Calculated properties

When the reaction O-SiHCl2* + H2O → O-SiHCl(OH)* + HCl (co-reactant's ligand exchange; following O-H* + SiHCl3 → O-SiHCl2* + HCl; the grafted Si is bonded to one O of the surface) on amorphous SiO2 with 4.1 OH per nm² (1.45 nm² cell) is calculated with HSE06-D3(BJ)//r2SCAN+rVV10 (remark: not checked against measurements; one patch of a glass that a learned potential made), the E_ads before reaction (negative = bound) is -0.54 eV, the energy change on going from the separated reactants to the separated products is -0.18 eV, the energy of reaction from isolated reactants to isolated products, at the best site identified is -0.20 eV, the E(adsorbed products) − E(separated reactants), before desorption is -0.58 eV and the product desorption energy is 0.40 eV.

We ran HSE06-D3(BJ)//r2SCAN+rVV10 on the etch step (*Si)(*SiH)2SiCl + HCl(g) → (*Si)(*SiH)SiCl2 + *SiH2 (HCl breaking the Si-Si chain bond) on Si(110), with one H on each top Si atom (1.25 nm² cell) (remark: not checked against measurements) and found that its adsorption energy E_ads before reaction (negative = exothermic) is -0.22 eV and its reaction energy ΔEr (product relative to isolated reactants) is 0.83 eV.

When the reaction Si-H* + HfCl4 → Si-HfCl3* + HCl (ligand exchange on a hydrogen-ended surface) on Si0.5Ge0.5(100)(2×1)-H with all dimer atoms singly H-terminated (1.22 nm² cell) is calculated with ωB97M-V//r2SCAN+rVV10 (remark: not checked against measurements; one random arrangement of the alloy), the E_ads before reaction (negative = bound) is -0.57 eV, the energy change on going from the separated reactants to the separated products is 1.38 eV, the E(adsorbed products) − E(separated reactants), before desorption is 0.98 eV and the product desorption energy is 0.40 eV.

When the reaction O-H* + SiH(NMe2)3 → O-SiH(NMe2)2* + HNMe2 (first ligand exchange) on hydroxylated bixbyite In2O3(111), with 3.4 bridging OH per nm² (1.78 nm² cell) is calculated with rev-vdW-DF2//r2SCAN+rVV10 (remark: not checked against measurements), the E_ads before reaction (negative = bound) is -0.86 eV, the energy change on going from the separated reactants to the separated products is -1.21 eV, the energy of reaction from isolated reactants to isolated products, at the best site identified is -1.41 eV, the E(adsorbed products) − E(separated reactants), before desorption is -1.63 eV and the product desorption energy is 0.42 eV.